| Compound | Case | Theory | Remark | Result |
|---|---|---|---|---|
| β-Si$_{3}$N$_{4}$(0001) surface with 6.0 NH$_{2}$/nm² and 6.0 NH/nm² | reaction N-H* + Mg(EtCp)2 → N-Mg(EtCp)* + EtCpH (first ligand exchange), calculated in a cell of 1.50 square nanometers | RPBE//r²SCAN+rVV10 | r2SCAN+rVV10 missed its lab check on barriers; includes a rearrangement after desorption | effective activation barrier E$_{eff}$ (maximum height of any state above any preceding state, desorption included) 2.17 eV |
| Mg on Mo's site in amorphous Mo2C | mean over sites | PBEsol on r²SCAN geometries | not checked against measurements; a learned potential made the glass | site-substitution energy against elemental bulk Mg and Mo 0.84 eV |